According to RPBE//rev-vdW-DF2, Al(CH3)3* on acac-precovered NiAl(110) (mixed Al–Ni termination, 1.2 acac ligands/nm²) (1.64 nm² cell, acac: acetylacetonate) (remark: the same calculation in rev-vdW-DF2 missed its lab check on clean surfaces) has an adsorption energy ΔE_ads (exothermic negative) of 0.20 eV.

At the ωB97X-D3(BJ) level, the gas-phase protolysis Rh(acac)(cod) + HI → Rh(cod)I + Hacac (Hacac: acetylacetone (enol), acac: acetylacetonate, cod: 1,5-cyclooctadiene) shows a d(Rh-O) for the reacting bond of reactant 1 of 2.05 angstrom, a first-reactant Mayer bond order for the Rh–O bond that undergoes reaction of 0.70, a Rh Hirshfeld charge (first reactant) of 0.34 e, a separation between the H and I atoms of the second reactant's reacting bond of 1.61 angstrom and a MBO of the reacting H–I bond in reactant 2 of 0.99.